Formula  System  Method  Remark  Result
gaseous Si(CH2Ph)(OMe)3  name: (benzyl)trimethoxysilane  ωB97M-V//ωB97X-D3(BJ)  not checked against measurements  VIE 8.52 eV; adiabatic ionization energy 7.97 eV
the gas-phase protolysis Pt(CH2CHCH2)2 + HCl → Pt(CH2CHCH2)Cl + CH3CHCH2  -  ωB97X-D3(BJ)  -  298 K reaction entropy at 1 bar 55.1 J/(mol K); change in zero-point energy on reaction 8.9 kJ/mol